Crystal; Space group; System; Functional; Remark; Result
Si–N scission by 2 HF(aq) in the Si(CH3)(NH2)2-NHSiH3 cluster representing SiCN; -; 3 additional explicit water molecules, 1 M preassociated etchant, associative pathway; ωB97M-V/SMD//B3LYP-D4; this method missed its lab check; "electronic energy of the third intermediate relative to the separated reactants (adduct) -166.1 kJ/mol; electronic energy of the fourth transition state relative to the separated reactants (H transfer) -134.7 kJ/mol; electronic energy of the fourth intermediate relative to the separated reactants (adduct) -149.2 kJ/mol; electronic energy of the fifth transition state relative to the separated reactants (H transfer) -125.5 kJ/mol; electronic energy of the fifth intermediate relative to the separated reactants (adduct) -135.5 kJ/mol; electronic energy of the sixth transition state relative to the separated reactants (Si-N breaks) -127.1 kJ/mol"
F-terminated bixbyite Y2O3(111) (3.1 F nm⁻²); -; reaction Y* + 3 F* + 2 Ga(NMe2)3(g) → Y vacancy + YF(NMe2)2(g) + 2 GaF(NMe2)2(g) at a top Y atom (originally bonded to 3 O and 3 F), in-plane supercell area: 1.94 nm2; RPBE//r2SCAN+rVV10; r2SCAN+rVV10 missed its lab check on which materials etch; overall reaction energy per atom removed 7.18 eV
bare tetragonal SrTiO3(001), SrO-ended; -; ordered monolayer of the amine C4H11N (R-NH2 → RNH2*, R = butyl); rev-vdW-DF2; this kind of calculation missed its lab check; packing density with the lowest energy per molecule (out of 3.3 and 4.95) 3.30 molecules/nm²
ZrSSe/ZrSe2 heterobilayer (ZrSSe on top, ordered Se-Zr-S from the bottom) under interlayer sliding from AbC AcB to AbC BaC stacking; -; sites labeled bottom to top, uppercase for anions and lowercase for cations, strained to the same lattice parameter; rev-vdW-DF2; not checked against measurements; "lattice constant 3.740 Å; change in the electrostatic potential step (vacuum above minus below) -185.5 mV; switchable 2D polarization (half the magnitude of the change in the vertical dipole per area) 0.821 pC/m"
the reaction CH3OH* → CH3* + OH* on Mo(110) precovered with 12.5 CO per nm²; -; 1.12 nm² cell; r2SCAN+rVV10//rev-vdW-DF2; not checked against measurements; reaction energy (each species adsorbed separately) -1.13 eV
the reaction H2O2* → 2 OH* on Ir(111) precovered with 1.9 (MeCp) per nm²; -; 1.61 nm² cell; r2SCAN+rVV10//rev-vdW-DF2; "the same calculation in rev-vdW-DF2 missed its lab check on clean surfaces' barriers; no saddle was found on the path"; "energy of the proposed path's top above the adsorbed reactant 0.00 eV; energy of the proposed path's top above the separately adsorbed products 2.73 eV"
hydroxylated monoclinic HfO2(-111), with 2.3 terminal OH and 2.3 bridging OH per nm², after 4.6 exchanges per nm² of OH for F; -; one impact of a neutral 25 eV Ar atom, incident along the normal, on a line that passes 1.81 Å from O 0.2 Å below the top and 0.91 Å from O 1.0 Å below the top, slab at 0 K, depths below the host's highest atom, negative above it; r2SCAN molecular dynamics; one trajectory, not a mean; "gain in potential energy (at 1.2 fs) -0.03 eV; gain in potential energy (at 7.1 fs) -0.05 eV; gain in potential energy (at 13 fs) 0.04 eV; gain in potential energy (at 18.9 fs) 0.85 eV; gain in potential energy (at 24.9 fs) 4.70 eV; gain in potential energy (at 32.8 fs) 14.63 eV"
Nb atom occupying an Ir site in amorphous Ir45Ta55; -; averaged over sites; RPBE on r2SCAN geometries; "not checked against measurements; a learned potential made the glass; some hops differ from the host atom's; only 1 site gave a value; sites were chosen for an easy hop of the host's atom"; binding energy to a neighbouring Ir vacancy (positive if they attract) -0.14 eV
amorphous Ga2O3; -; "O atom (bonded to 3 Ga; 3.15 Å from the defect) at an O vacancy holding two H (charge +2; as one H on metal and a hydroxyl; the missing O was bonded to 3 Ga; nearest metals Ga at 1.8 Å, Ga at 1.8 Å, Ga at 2.3 Å, Ga at 2.9 Å and Ga at 3.3 Å)"; r2SCAN meta-GGA; "not checked against measurements; a learned potential made the glass; without the cell's charged background, about 0.2 eV higher per unit of positive charge; with the core hole its sign may differ"; "initial-state O 1s binding-energy shift (relative to its element's mean in the defect-free film) -0.19 eV; initial-state O 1s binding-energy shift (relative to the same atom without the defect) -0.23 eV"
unmodified niobium (110); -; ordered monolayer of the carboxylic acid C19H38O2 (R-COOH → RCOO* + ½ H2, R = octadecyl), 4.34 molecules/nm², 1 per cell; BEEF-vdW on rev-vdW-DF2 geometries; "this kind of calculation missed its lab check; such changes were mostly too negative; a carboxylate has bent over, and binds through its carbon too"; change in work function on coating -1.08 eV
solid Bi(C15H39N4Si3) (C15H39N4Si3 has SMILES C[Si](C)(C)[N-]CCN(CC[N-][Si](C)(C)C)CC[N-][Si](C)(C)C); -; molecular crystal, space group R-3, 2 formula units per primitive cell; rev-vdW-DF2; "this method missed its lab check on differences between like compounds; this functional's sublimation energies depend on the pseudopotentials"; "static sublimation energy (no vibrations) 140.4 kJ/mol; sublimation enthalpy at 298 K 136.5 kJ/mol; energy to separate the crystal into unrelaxed molecules 145.3 kJ/mol; energy change of a free molecule on relaxing from its shape in the crystal -4.9 kJ/mol"
3C-gallium phosphide; -; Mg_Ga-V_P associate, charge +1, spin 1/2, about C3v symmetry, nucleus: Ga with 3 P at 2.32 Å, with the most spin, mean of 3 alike; HSE06 hybrid DFT; this charge is never the stable one; "net spin on the atom (in its Voronoi cell) 0.181 electrons; net s spin on the atom (in its PAW sphere) 0.005 electrons; net p spin on the atom (in its PAW sphere) 0.074 electrons; net d spin on the atom (in its PAW sphere) 0.003 electrons"
hydroxylated m-ZrO2(-111) at a bridging OH coverage of 4.5 nm⁻²; -; "O atom (bonded to C; one of 5 alike) of intact adsorbed W(CO)6, θ = 0.75 nm⁻²"; HSE06 ΔSCF on r2SCAN+rVV10 geometries; its lab check passed, but had no case like this; "core-level O 1s binding energy (from the vacuum level of the adsorbate-free surface, calibrated to one measured line) 539.06 eV; core-level O 1s binding-energy shift (relative to the substrate's own line) 4.42 eV"
amorphous Ga-Zn oxide (Ga:Zn = 5:1); -; "H atom (of a hydroxyl; nearest O at 0.973 and 2.38 Å; its O has Ga at 1.99 Å (which has 5 O), Zn at 2.07 Å (5 O), Zn at 2.16 Å (3 O)) at interstitial H (charge -1; as a hydroxyl; nearest metals Zn at 2.5 Å, Ga at 2.5 Å, Zn at 2.6 Å, Ga at 2.8 Å and Ga at 3.0 Å)"; HSE06 on r2SCAN geometries; "such values missed their lab check, which had only other elements; a learned potential made the glass; metals trap two of the electrons"; "quadrupole coupling C_Q of ²H 0.276 MHz; field-gradient asymmetry η 0.03"
underdense amorphous InGaZnO4 of density 4.75 g/cm³; -; "H atom (neighbours In at 1.74 Å (which has 4 O); nearest O at 2.63 and 3.11 Å; H at 1.71 Å) at two interstitial H from a split H2 (charge 0; as one H on metal and a hydroxyl; the metals nearest to either H are In at 1.7 Å, Zn at 2.4 Å, Zn at 2.4 Å, In at 2.8 Å and Zn at 3.4 Å)"; LAK on r2SCAN geometries; "such values missed their lab check, which had only other elements; a learned potential made the glass; the structure isn't a minimum in HSE06"; "quadrupole coupling C_Q of ²H 0.061 MHz; field-gradient asymmetry η 0.14"
the gas-phase dissociative ionization e⁻ + NbF4(NHtBu) → NbF3(NHtBu) + F⁺ + 2 e⁻; -; -; ωB97M-V//ωB97X-D3(BJ); not checked against measurements; thermochemical threshold energy at 0 K 22.62 eV
cubic magnesium oxide (MgO); #225; Na_Mg, charge 0, spin 1/2, about Cs symmetry, nucleus: Na with 6 O at 2.17 to 2.23 Å, part of the defect, 2.23 Å from the atom with the most spin; HSE06 hybrid DFT; "HSE06, which gave the structure, may spread the hole too far; its structure isn't quite that of the measured centre; the isotropic part lacks core polarization"; "isotropic ²³Na hyperfine coupling a -17.3 MHz; axial ²³Na hyperfine coupling b (A∥ = a + 2b) 3.44 MHz"
gas-phase abstraction Pt(MeCp)(CH3)3 + O → Pt(MeCp)(CH2)(CH3)2 + OH; -; -; PW6B95-D3(BJ)//ωB97X-D3(BJ); "the same calculation in ωB97M-V missed its lab check on activation energies; the saddle lies below the separated products"; activation enthalpy at 298 K (from separated reactants, triplet path) -15.8 kJ/mol
product complex of the gas-phase ligand exchange SiH2I2 + Al(N(CH3)2)3 → SiHI2N(CH3)2 + AlH(N(CH3)2)2; -; spin-zero state; ωB97M-V//ωB97X-D3(BJ); not checked against measurements; enthalpy at 298 K relative to the separated reactants -89.4 kJ/mol
intermediate in the aqueous cleavage of the Si-N bond of Si(NH2)2(OH)-NH2 (a cluster model of silicon nitride) by H2PO4⁻; -; "3 further explicit waters, etchant at 1 mol/L, associative path; at this point: adduct"; ωB97M-V/SMD//B3LYP-D4; -; "Si-N Wiberg bond order (bond to the leaving group) 0.39; intrinsic atomic orbital charge on the central Si 1.76 e; intrinsic atomic orbital charge on the leaving N -0.77 e"
bixbyite In2O3; Ia-3; Mo on In's site next to interstitial O, charge +1, on the In site with 6 O at 2.13 to 2.23 Å; r2SCAN meta-GGA; -; "Bader charge of In (mean over 2 atoms 2.9 Å from the defect's centre) 1.96 e; Bader charge of In (one atom 3.2 Å from the defect's centre) 1.94 e; Bader charge of O (mean over 2 atoms 3.2 Å from the defect's centre) -1.25 e; Bader charge of O (mean over 3 atoms 3.4 Å from the defect's centre) -1.27 e; Bader charge of O (one atom 3.6 Å from the defect's centre) -1.28 e; Bader charge of In (one atom 3.8 Å from the defect's centre) 1.93 e"
wurtzite gallium nitride; -; Mn_Ga-H_i associate, charge 0, spin 5/2, about C3v symmetry, nucleus: Ga with 4 N at 1.93 to 1.95 Å, 3.85 Å from the atom with the most spin, mean of 3 alike; DD-PBE0 on HSE06 geometries; the isotropic part lacks core polarization; "isotropic ⁶⁹Ga hyperfine coupling a -0.81 MHz; axial ⁶⁹Ga hyperfine coupling b (A∥ = a + 2b) 0.28 MHz"
trigonal zirconium disulfide (ZrS2); #164; 1T phase, slip plane (0001), shear direction [1-100], remaining stresses relaxed to zero; optB88-vdW; "the same calculation in r2SCAN+rVV10 missed its lab check; the indices depend on the axes' setting, which may be turned 180° about c from the usual one"; ideal shear strength (first peak of the true stress) 0.45 GPa
a shorted capacitor of polar (Pca21) Hf0.5Zr0.5O2 (111) between Rh(111) electrodes; -; 6 cation planes thick, ordered alloy, fcc Rh strained to fit the film, abrupt single-domain model, polarization counted from cubic fluorite, with 1/2 O removed and 1/2 N added for each outermost cation at its top interface, at the top electrode; LDA on r2SCAN+rVV10 geometries; "the same calculation in r2SCAN+rVV10 missed its lab check; includes any change in the interface's bonding"; change in the electron barrier on polarization switching (pointing away from the electrode minus toward it) 0.12 eV
(111)-oriented copper with 6.1 × 10¹⁴ hydrogen atoms/cm² added to its bare surface; -; recoil ejection of Cu from the surface, outward normal kick of 5.279 eV, Cu site with 9 Cu-Cu and 2 Cu-H bonds to the surface, 0.94 Å down from the uppermost atom, 0.66 nm² surface cell at 0 K, one trajectory; r2SCAN molecular dynamics; -; "gain in potential energy (at 134.28 fs) 4.69 eV; gain in potential energy (at 181.59 fs) 4.66 eV"
Al(CH3)3 on the Al-terminated (110) surface of γ-TiAl bearing 6.6 I atoms per nm²; -; periodic surface cell of 1.37 square nanometres; r2SCAN+rVV10//rev-vdW-DF2; "the same calculation in rev-vdW-DF2 missed its lab check on clean surfaces; the surface itself rearranges; may include a further rebuilding of the surface; the slab's lower magnetic state isn't used"; adsorption energy (negative if bound) -0.56 eV
A-type lanthanum oxide; -; O_i, Q = 0, O site with 6 nearest neighbours, Ci (near-C2h) symmetry; HSE06 at r2SCAN's lattice; -; bond length O-O (at the defect) 1.430 Å
hydroxylated wurtzite ZnO(0001) surface with 5.6 OH per nm² in bridge sites; -; "surface Zn atom (bonded to 4 O; 1.3 Å below the adsorbate-free surface's top heavy atom; one of 2 alike) beside intact adsorbed NH3, θ = 0.92 nm⁻²"; HSE06 ΔSCF on r2SCAN+rVV10 geometries; "the slab has an unscreened polarization field; the slab's own field lowers the top's lines by roughly 0.2 eV against the substrate's; a bond of the surface opens"; core-level Zn 2p3/2 binding-energy shift (relative to the substrate's own line) 0.47 eV
RuH(O)F3···GeH3F product complex formed by gas-phase ligand exchange between RuOF4 and GeH4; -; spin-zero state; ωB97X-D3(BJ) (ωB97X-V for some structures); -; entropy at 298 K and 1 bar relative to the separated reactants -114.3 J/(mol K)
TiO2 (anatase, 16 f.u.) with Ti partially replaced by 1 Zn and 2 Sb; -; lowest-energy configuration found, zero stress, space group C2, axes of the ideal anatase cell with a ≤ b; r2SCAN+rVV10; "not checked against measurements; includes local shifts around the defects"; "mean polar displacement of Ti along a 0.010 Å; mean polar displacement of Ti along b 0.010 Å; mean polar displacement of Ti along c 0.000 Å; ionic polarization from formal charges 1.7 μC/cm²"
hexagonal zirconium diboride (ZrB2); #191; indium diffusion by exchange with a vacancy, substitutional on the Zr site, paired with V_Zr; PBEsol on r2SCAN geometries; "the same calculation in r2SCAN missed its lab check; may not be converged with the cell's size"; activation energy of diffusion at a fixed vacancy concentration 5.21 eV
the aqueous cleavage of the Si-Si bond of SiH(OSiH3)2-SiH3 (a cluster model of silicon's native oxide) by F⁻ with NH4⁺; -; 3 further explicit waters, etchant at 1 mol/L, its parts already together, associative path; LC-ωPBE-D3(BJ)/SMD//B3LYP-D4; "this method missed its lab check; B3LYP-D4 and ωB97M-V disagree, so the saddle may be misplaced"; "Gibbs energy barrier at 25 °C (largest rise from the reactants or any minimum reached first) 71.9 kJ/mol; log10 of the Eyring rate per bond in s⁻¹ (25 °C, 1 mol/L of preassociated etchant) 0.2"